Calculated properties

Within r2SCAN, Ge substituting for Cu (GeCu) in eta-carbide-type Ti₄Cu₂O (1/8 substitution) is found to have a length of lattice vector a of 11.41 Å, a mean dopant-site bond length (CN = 12) of 2.745 Å and a volumetric strain based on volume per atom of 0.517 %. Ti₃AlO in Cmcm, No. 63 was studied in SevenNet-0 (machine-learned potential), where its K0 equals 122 GPa. Within r2SCAN, Br substituting for Se (BrSe) (site 2 of 2) in ScInSe₂ in R3m, No. 160 (1/14 substitution) is found to have a ΔE_sub of -0.1 eV. Within r2SCAN+rVV10, Ti substituting for Hf (TiHf) (site 1 of 2) in CaHf₄S₈ in R3̄m, No. 166 (1/8 substitution) is found to have a density of states within about 0.4 eV of the Fermi energy of 0.337 states/eV per atom. A (112̄0) surface slab of Zr₂WVC₄ (≈8-Å-thick layer) was studied in PBEsol, where its workfunction equals 3.7 eV. Within HSE06, ordered In₀.₇₅Ga₀.₂₅Sb in Amm2, No. 38 is found to have an average electron effective mass of 0.02 mₑ. A 2D form of CaOCl in C2/m, No. 12 (1-layer-thick film) was studied in r2SCAN+D3(BJ), where its ΔHf equals -2.5 eV per atom. Within HSE06, Y substituting for Bi (YBi) (site 1 of 2) in rhombohedral BaBiO₃ in R3̄, No. 148 (1/6 substitution) is found to have a length of lattice vector a of 6.137 Å, a cell parameter along the c axis of 14.89 Å, a mean dopant-site bond length (CN = 6) of 2.244 Å and a volumetric strain based on volume per atom of -1.482 %. Within LDA, a Co₂Pt(100) slab in Pnma, No. 62 (5.1 Å thin film) is found to have a net spin moment of 1.3 Bohr magnetons per atom. Within HSE06, a MoCo₂(101̄0) slab in P6₃/mmc, No. 194 (4.0 Å thin film) (remark: doubtful: it includes the strain energy of another functional's geometry) is found to have an E_surf of 1.3 J m-2. RuCo₃Ni₂Cu₂ in P1̄, No. 2 was studied in PBEsol, where its ΔHf equals 0.2 eV per atom. Within r2SCAN+D3(BJ)-ATM, a perovskite LaTiO₃(100) slab in Pnma, No. 62 (5.6 Å thin film) is found to have a workfunction of 2.6 eV. Al substituting for C (AlC) (site 1 of 3) in Cu₂C₃S₃ in P1̄, No. 2 (1/12 substitution) was studied in r2SCAN, where its ΔE_sub equals 0.4 eV. Within optB86b-vdW, Zn substituting for Si (ZnSi) in ZrNi₂Si₂ in I4/mmm, No. 139 (1/10 substitution) (remark: doubtful: it includes the strain energy of another functional's geometry) is found to have a ΔE_sub of 1.6 eV. Within HSE06+D3, a sheet of VPO5 in P4/nmm (1 layer) is found to have a cleaving energy of 0.3 J m-2. a FeGe₂(100) slab in I4/mcm, No. 140 (5.8 Å thin film) was studied in HSE06 (remark: doubtful: it includes the strain energy of another functional's geometry), where its E_surf equals 1.1 J m-2.